Computed values

Task: estimate the LAK on r2SCAN geometries result for an O atom (bonded to 3 Ga; 2.50 Å from the defect) at an O vacancy (charge +2; the missing O was bonded to 3 Ga; nearest metals Ga at 1.8 Å, Ga at 2.2 Å, Ga at 2.4 Å, Ga at 2.4 Å and Ga at 3.2 Å) in glassy Ga2O3 (remark: such values missed their lab check; a learned potential made the glass; includes a lasting rearrangement of the glass).
Answer: C_Q (e²qQ/h) of ¹⁷O 4.36 MHz